First-principles data

| Compound | System | Method | Remark | Result |
|---|---|---|---|---|
| MoCl4⁺ + Br + 2e⁻ channel in electron ionization of gaseous MoCl4Br | - | B2GP-PLYP-D3(BJ)//ωB97X-D3(BJ) | not checked against measurements | thermochemical threshold energy at 0 K 10.11 eV |
| free-standing ZrO2 slab (parent phase: polar orthorhombic Pca21, orientation: (010), cation layers: 6) | polar axis [001], NH occupying surface O sites at a coverage of 2 per 27 Å² on each face | r2SCAN+rVV10 | not checked against measurements | spacing between cation layers 1 and 2 (counted from the surface, mean of both faces) 2.197 Å; spacing between cation layers 2 and 3 (counted from the surface, mean of both faces) 2.702 Å; spacing between cation layers 3 and 4 (counted from the surface, mean of both faces) 2.337 Å |
| amorphous indium gallium zinc oxide with an atomic ratio of In:Ga:Zn = 4:1:1 | In atom (bonded to 6 O; 3.77 Å from the defect) at an O vacancy holding two H (charge +2; as one H on metal and a hydroxyl; the missing O was bonded to 3 In and 1 Zn; nearest metals Zn at 1.9 Å, In at 2.1 Å, In at 2.2 Å, In at 2.4 Å and In at 3.6 Å) | LAK on r2SCAN geometries | such values missed their lab check, which had only other elements; a learned potential made the glass | quadrupole coupling C_Q of ¹¹⁵In -331 MHz |
| interstitial fluorine just below the aluminum-terminated (001) surface of θ-phase CuAl2 | weakest-bound F at 5.5 atoms/nm² (4/cell), most stable site at 2.15–5 Å depth, others still adsorbed | rev-vdW-DF2 | - | height of F above the clean surface's top atoms -4.40 Å; distance from F to the nearest Al 1.82 Å; distance from F to the nearest other F of the layer 6.94 Å; Bader charge of F -1.05 e |
| a-InGaZnO4 | Ga atom (bonded to 4 O; 3.46 Å from the defect) at an O vacancy (charge 0; the missing O was bonded to 2 In and 1 Zn; nearest metals Zn at 1.7 Å, In at 1.8 Å, In at 2.2 Å, Zn at 2.7 Å and Zn at 3.1 Å) | r2SCAN meta-GGA | not checked against measurements; a learned potential made the glass; with the core hole its sign may differ | initial-state Ga 1s binding-energy shift (relative to its element's mean in the defect-free film) -0.04 eV; initial-state Ga 1s binding-energy shift (relative to the same atom without the defect) 0.01 eV |
| (101) face of low cristobalite (SiO2) bearing 4.9 F atoms per nm² | etch step (*O)SiF3 + CHF3(g) → *OCHF2 + SiF4(g) (CHF3 breaking the last Si-O back bond; once the site has reacted with 2 HF), A_cell = 1.63 nm² | r2SCAN+rVV10 | - | length of the new O-C bond in the product 1.36 Å |
| clean Si(001)-2×1 | reaction SiH4(g) → SiH3* + H* (dissociative adsorption) at neighbouring atoms of two dimers in one row (bare Si and bare Si), 2.36 nm² cell | HSE06-D3(BJ)//r2SCAN+rVV10 | r2SCAN+rVV10 missed its lab check on barriers; a state with two lone dangling bonds may have a lower, spin-polarized form | activation barrier (from the adsorbed state) 0.50 eV; transition-state energy (relative to the separated reactants) -0.05 eV; reverse barrier 2.09 eV; overall barrier (largest rise from any state to a later one) 0.50 eV |
| non-crystalline HfO2 with 6.7 surface OH groups per square nanometer | reaction O-H* + SiMe2(NMe2)2 → O-SiMe2(NMe2)* + HNMe2 (SiMe2(NMe2)2 = bis(dimethylamino)dimethylsilane), in-plane cell area 1.19 nm² | HSE06-D3(BJ)//r2SCAN+rVV10 | r2SCAN+rVV10 missed its lab check on barriers; one patch of a glass that a learned potential made | activation barrier (from the adsorbed state) 0.81 eV; transition-state energy (relative to the separated reactants) -0.54 eV |